DFT results

CaSO<sub>4</sub>(110) [F-43m], film 6.0 angstroms in thickness by DFT (PBEsol) → EA 2.18 eV
ordered In<sub>0.5</sub>Ga<sub>0.25</sub>Al<sub>0.25</sub>N(11-20) [P3m1], film 6.7 angstroms in thickness by PBE0@PBE → EA 3.98 eV
Hf2N2S [P63/mmc], (11-20) surface, 5.3 Å film by revPBE → EA 4.54 eV
BiSc<sub>2</sub>SbTe<sub>6</sub>, isolated sheet by HSE06 hybrid DFT (remark: doubtful) → EA 4.11 eV
ZrTiN<sub>2</sub>O(010) [Cc], film 5.4 angstroms in thickness by DFT (PBE) → EA 3.85 eV
ordered W<sub>0.5</sub>Mo<sub>0.5</sub>Te<sub>2</sub> [Pmmn], isolated sheet, 2-layer by DFT-LDA → EA 4.03 eV
ordered AlP<sub>0.5</sub>As<sub>0.5</sub>(11-20) [R3m], film 9.9 angstroms in thickness by HSE06 hybrid DFT → EA 4.47 eV
ordered Ga<sub>0.5</sub>Sc<sub>0.5</sub>N(11-20) [R3m], film 9.9 angstroms in thickness by DFT (PBEsol) → EA 2.58 eV
MoSeTe [P-3m1], isolated sheet, 1L by DFT-LDA (remark: doubtful) → EA 3.68 eV
Al<sub>2</sub>NP(11-20) [P3m1], film 3.5 angstroms in thickness by SCAN → EA 3.01 eV
scandium selenide (Sc<sub>2</sub>Se<sub>3</sub>) [Pnma], (010) surface plane, film 7.6 angstroms in thickness by HSE06 hybrid DFT → EA 4.20 eV
GaAl2As3 [Imm2], (010) surface, 6.1 Å film by DFT (PBE) → EA 4.83 eV